| formula | theory | energy from the start [eV] |
|---|---|---|
| Si: silicon with 1 C and 1 Si added, in charge state +2, structure 82ff2a | PBEsol | 0.32 |